compound  symmetry  case  method  unit cell dimension a [Å]  cell length b [Å]  lattice parameter c [Å]  D_calc [g/cm3]  mean distance to the closest neighbouring atom [Å]  distance from chromium to the closest atom in its first coordination shell [Å]
orthorhombic Cr2MoSi6  C222  under biaxial strain of +0.5% in the (010) plane  DFT (PBEsol)  4.494  7.685  6.438  5.504  2.475  2.455